Calculated properties

compound  space group  theory  result
CuSnAs2  No. 122  r²SCAN  mean Bader basin volume V_Bader of Cu 15.8 Å^3; mean Bader basin volume V_Bader of Sn 25.0 Å^3; mean Bader basin volume V_Bader of As 27.2 Å^3
Sr3Pt2Ge4  No. 12  r²SCAN  mean Bader basin volume V_Bader of Sr 19.4 Å^3; mean Bader basin volume V_Bader of Pt 28.2 Å^3; mean Bader basin volume V_Bader of Ge 24.8 Å^3
ordered Hf0.5Ti0.5Pd2  No. 12  r²SCAN  mean Bader basin volume V_Bader of Hf 12.5 Å^3; mean Bader basin volume V_Bader of Ti 10.0 Å^3; mean Bader basin volume V_Bader of Pd 18.4 Å^3
ErMoO4F  P21/c  r²SCAN  mean Bader basin volume V_Bader of Er 12.1 Å^3; mean Bader basin volume V_Bader of Mo 10.2 Å^3; mean Bader basin volume V_Bader of O 14.8 Å^3; mean Bader basin volume V_Bader of F 13.6 Å^3
Rb2BaP4O12  No. 82  r²SCAN  mean Bader basin volume V_Bader of Rb 26.4 Å^3; mean Bader basin volume V_Bader of Ba 23.4 Å^3; mean Bader basin volume V_Bader of P 3.0 Å^3; mean Bader basin volume V_Bader of O 17.3 Å^3
CrRu4Al3  I4/mmm  r²SCAN  mean Bader basin volume V_Bader of Cr 9.4 Å^3; mean Bader basin volume V_Bader of Ru 20.2 Å^3; mean Bader basin volume V_Bader of Al 4.9 Å^3
Hg2CdGeF6  C2/m  r2SCAN+rVV10  mean Bader basin volume V_Bader of Hg 30.6 Å^3; mean Bader basin volume V_Bader of Cd 16.2 Å^3; mean Bader basin volume V_Bader of Ge 5.4 Å^3; mean Bader basin volume V_Bader of F 13.8 Å^3
SrCa2VF8  No. 10  r2SCAN+U  mean Bader basin volume V_Bader of Sr 15.8 Å^3; mean Bader basin volume V_Bader of Ca 11.5 Å^3; mean Bader basin volume V_Bader of V 10.9 Å^3; mean Bader basin volume V_Bader of F 14.3 Å^3
Mg2Rh2Ga  No. 127  r²SCAN  mean Bader basin volume V_Bader of Mg 6.1 Å^3; mean Bader basin volume V_Bader of Rh 26.2 Å^3; mean Bader basin volume V_Bader of Ga 17.2 Å^3
YNi4Au  No. 216  r²SCAN  mean Bader basin volume V_Bader of Y 13.0 Å^3; mean Bader basin volume V_Bader of Ni 12.5 Å^3; mean Bader basin volume V_Bader of Au 20.1 Å^3
Li4PN3  No. 9  r²SCAN  mean Bader basin volume V_Bader of Li 3.2 Å^3; mean Bader basin volume V_Bader of P 6.3 Å^3; mean Bader basin volume V_Bader of N 20.5 Å^3
Cu2CoTe3  No. 12  r²SCAN  mean Bader basin volume V_Bader of Cu 14.9 Å^3; mean Bader basin volume V_Bader of Co 12.2 Å^3; mean Bader basin volume V_Bader of Te 30.1 Å^3
GeSb3Se6  No. 146  r2SCAN+rVV10  mean Bader basin volume V_Bader of Ge 18.9 Å^3; mean Bader basin volume V_Bader of Sb 24.6 Å^3; mean Bader basin volume V_Bader of Se 34.4 Å^3
FrCu2BrCl2  No. 11  r2SCAN+rVV10  mean Bader basin volume V_Bader of Fr 40.5 Å^3; mean Bader basin volume V_Bader of Cu 13.6 Å^3; mean Bader basin volume V_Bader of Br 30.2 Å^3; mean Bader basin volume V_Bader of Cl 29.7 Å^3
AlH3  No. 227  r²SCAN  mean Bader basin volume V_Bader of Al 4.5 Å^3; mean Bader basin volume V_Bader of H 11.3 Å^3
Mg2ZrRh4Ge  No. 123  r²SCAN  mean Bader basin volume V_Bader of Mg 5.0 Å^3; mean Bader basin volume V_Bader of Zr 12.7 Å^3; mean Bader basin volume V_Bader of Rh 20.7 Å^3; mean Bader basin volume V_Bader of Ge 14.3 Å^3